Formula & Space group & Method & Formation enthalpy [eV atom⁻¹] & experiment \\
\hline
ZnAg$_{2}$SiTe$_{4}$ & I$\bar{4}$2m & HSE06+D3 & -0.17 & - \\
Cs2SmF5 & Pnma & r2SCAN+rVV10 & -3.71 & - \\
epsilon-InAu$_{3}$ & - & PBEsol & -0.14 & - \\
AlAsO$_{4}$ & P3$_{1}$21 & r2SCAN & -2.17 & formation enthalpy = -1431.1 kJ/mol (298.15 K) \\